Calculated properties

crystal & space group & case & method & remark & result & experimental value \\
\hline
rhombohedral Ca2N & #166 & (11-20)-oriented surface, 5.3-Å-thick slab & WC & - & calculated VBM–CBM gap 0.00 eV & - \\
monoclinic CuClBr & #8 & nanosheet, 5 ML & PBE+D3(BJ) & - & cleavage energy 0.27 J/m^2 & - \\
orthorhombic GeSi2C2Sn & #44 & (100)-oriented surface, 9.3-Å-thick slab & r²SCAN & - & work function φ 4.57 eV & - \\
tetragonal Be2SiGeAs4 & #82 & - & r²SCAN & - & shear sound speed (polycrystalline) 3.683 km s⁻¹; Debye temperature Θ_D from the average sound velocity 450.3 K & - \\
L11 PtCu & - & (10-10)-oriented surface, 6.2-Å-thick slab & BLYP & doubtful: it includes the strain energy of another functional's geometry & surface energy per unit area 1.36 J/m^2 & - \\
tetragonal RuCuAl4 & #123 & - & MACE-MPA-0 (machine-learned potential) & - & cell volume per atom 16.6 A^3/atom & - \\
W2Se3Te & Pmn21 & - & rev-vdW-DF2 & - & cell volume per atom 21.9 A^3/atom & - \\
4H-SnS2 & #186 & nanosheet, number of layers: 1 & PBE+D3(BJ) & - & average nearest-neighbour interatomic distance 2.584 Å; distance between the outermost atomic planes 2.968 Å; unit-cell parameter a 3.664 Å & - \\
tetragonal CeNi2SiGe & #107 & - & SevenNet-l3i5 (machine-learned potential) & - & lowest q = 0 optical phonon frequency ν_opt (minus sign if imaginary) 62.07 cm-1 & - \\
In2SeS & Cm & sheet, 1 layer & r2SCAN+rVV10 & - & electron affinity (EA) 4.26 eV & - \\
tetragonal ZnSe & #119 & P_Se center, doped at 1 in 16, biaxially strained by -1% in the (001) plane & PBE+D3 & doubtful: it includes the strain energy of another functional's geometry & substitutional energy 1.76 eV & - \\
ZrTiSe4 & P2/m & neutral Zr interstitial, under +2.4% of biaxial strain in the (100) plane, 24-atom cell, from the pure elements & PET-OMat-S (machine-learned potential) & doubtful: it includes the strain energy of another functional's geometry & ΔE_f -1.69 eV & - \\
Al3PAsSb & Cm & (010) surface, 6.1 Å film & revPBE & - & electron affinity (EA) 4.88 eV & - \\
monoclinic Ir4ZnAlB4 & #12 & (110)-oriented surface, 5.7-Å-thick slab & GGA-PBEsol & - & density of states within about 0.2 eV of the Fermi energy 0.609 states/eV per atom & - \\
WZrSi2 & - & (010)-oriented film, slab thickness of about 10 Å, indexed in the ordered cell, Zr atoms nearest the surface replaced with V & GGA-PBE & - & work function φ 4.21 eV & - \\
cubic AlN & #216 & (110)-oriented surface, 10.8-Å-thick slab & MS2 & - & electron affinity (EA) 2.75 eV & AlN (wurtzite, P63mc): electron affinity 1.9 eV (298 K) \\
monoclinic ZrTiPt2Te8 & #10 & - & r2SCAN+D3(BJ) & - & heat of formation -0.68 eV per atom & - \\
orthorhombic ZrNbN2 & #51 & V_N^{0} center (next to 2 Nb and 4 Zr), 32-atom supercell, elemental reference states & GGA-PBE & doubtful: it includes the strain energy of another functional's geometry & ΔE_f 3.28 eV & - \\
tetragonal Hf2CN & #123 & - & LDA & - & ρ 13.76 g/cm3; average nearest-neighbour interatomic distance 2.259 Å; mean nearest-neighbour (NN) distance of carbon for a coordination number of 6 2.261 Å; mean nearest-neighbour (NN) distance of nitrogen for a coordination number of 6 2.261 Å & - \\
monoclinic ordered Ge1.5Si1.5N4 & #6 & - & r²SCAN & - & calculated width of the largest electronic gap close to E_F 3.802 eV; calculated HOMO-LUMO gap 3.802 eV & - \\
antifluorite Li2Se & - & - & PBEsol+D3 & - & calculated minimum vertical band gap 3.549 eV & - \\
CoPd & R-3m & (10-10) surface, 5.4 Å film & MACE-MPA-0 (machine-learned potential) & - & surface energy per unit area 1.67 J/m^2 & - \\
diamond cubic Si & #227 & Sb_Si center, 1 out of 54 & GGA-PBEsol & - & substitutional energy 0.90 eV & - \\
trigonal GaAl2P3 & #156 & P_Ga^{0} center, simulation box of 24 atoms & GGA-PBEsol & - & mean radial displacement of the defect's first coordination shell (positive outward) 0.011 Å; maximum host-atom displacement 0.032 Å & - \\